Crystal & Space group & System & Theory & Remark & Result \\
\hline
PTeAsSe$_{2}$ & Cm & atomically thin sheet, 1 layer & PBE+D3(BJ) & - & theoretical min. direct gap 0.468 eV \\
AlSc$_{5}$N$_{6}$ & P31m & - & GGA-PBE & - & theoretical min. direct gap 0.652 eV \\
BiAuAsBr & R3m & atomically thin sheet, 2 layers & PBE+D3(BJ) & - & electronic density of states near the Fermi level (within about 0.2 eV) 0.159 states/eV per atom \\
RuIrSi4 & R-3m & (11-20) surface, 6.0 Å film & DFT-LDA & doubtful: it includes the strain energy of another functional's geometry & γ$_{surf}$ 1.60 J m⁻² \\
ZrGeO4 & Cmmm & (010) surface, 16.9 Å film & HSE06@PBE & - & theoretical band-gap energy 2.79 eV \\
B$_{6}$P$_{5}$As & Cm & $\mathrm{S_{P}}$ (site 4 of 5), 1 in 15 & PET-OMat-S (machine-learned potential) & - & substitution energy 1.28 eV \\
WNbS$_{3}$Se & P3m1 & - & GFN1-xTB (tight binding) & - & electronic density of states near the Fermi level (within about 0.4 eV) 0.535 states/eV per atom \\
Ti$_{2}$HfN$_{3}$ & Immm & - & GGA-PBE & doubtful: it includes the strain energy of another functional's geometry & enthalpy of mixing ΔH$_{mix}$ from the Fm$\bar{3}$m end members HfN and TiN 8.113 meV per atom \\
SnSi$_{5}$C$_{6}$ & R3 & $\mathrm{Bi_{Sn}}$, 1 in 4 & r2SCAN+D3(BJ) & doubtful & M$_{tot}$ per cell 0.926 Bohr magnetons \\
tetragonal moly disilicide & - & (001) surface, 15.6 Å film & r2SCAN meta-GGA & doubtful: it includes the strain energy of another functional's geometry & γ$_{surf}$ 2.45 J m⁻² \\
In$_2$GaAlO$_6$ & R3 & Si substituting for Al (SiAl), 1 out of 4 & GGA-PBEsol & - & unit-cell edge length a 5.222 Å; lattice parameter c 13.55 Å; average nearest-neighbor distance at the 6-coordinate dopant site 1.835 Å; change in cell volume per atom 0.216 % \\
Fe$_{4}$CoMnO$_{8}$ & F$\bar{4}$3m & - & GGA-PBE & - & E$_{form}$ -1.19 eV/atom \\
calcium carbodiimide & R$\bar{3}$m & (11$\bar{2}$0) surface, 7.4 Å film & GGA-PBE & - & γ$_{surf}$ 0.60 J m⁻² \\
vanadium trichloride & R$\bar{3}$ & - & r2SCAN+rVV10 & - & net magnetization 0.50 μB/atom \\
In$_{2}$Au$_{2}$CuAg$_{3}$ & Pmm2 & - & PW91 & doubtful: it includes the strain energy of another functional's geometry & enthalpy of mixing ΔH$_{mix}$ from the Pmm2 end members Ag$_{3}$Cu$_{3}$In$_{2}$ and Ag$_{3}$Au$_{3}$In$_{2}$ -14.93 meV per atom \\
trigonal GST-124 & - & - & HSE06 hybrid DFT & - & theoretical min. direct gap 0.503 eV \\